compound & symmetry & method & volume [Å³/atom] \\
\hline
MoZrLiNaO$_{6}$ & R3, no. 146 & PBEsol & 11.6 \\
ordered In$_{0.75}$Ga$_{0.25}$Se & P3m1, no. 156 & PET-MAD-S 1.6+D3(BJ) (machine-learned potential) & 28.1 \\